Simulation summary

crystal & space group & functional & Ba 5p PDOS per atom integrated over occupied states & DOS-weighted average of E − E_VBM over occupied Ba 5p states [eV] & Ni 3d PDOS per atom integrated over occupied states & DOS-weighted average of E − E_VBM over occupied Ni 3d states [eV] & Fe 3d PDOS per atom integrated over occupied states & DOS-weighted average of E − E_VBM over occupied Fe 3d states [eV] \\
\hline
Ba2NiFe10Sn2O22 & P-3m1 & r2SCAN+U & 5.9 & -10.83 & 8.2 & -2.62 & 5.7 & -5.77 \\